Simulation summary

orthorhombic Ge$_2$Pt in No. 58 by r2SCAN -> maximum first-shell bond length around germanium 2.546 Å
triclinic O$_8$PbSn$_5$ in No. 2 by r2SCAN (remark: doubtful: it includes the strain energy of another functional's geometry) -> mixing enthalpy with respect to P21/c Sn$_3$O$_4$ and P21/c Pb$_3$O$_4$ 107.7 meV/atom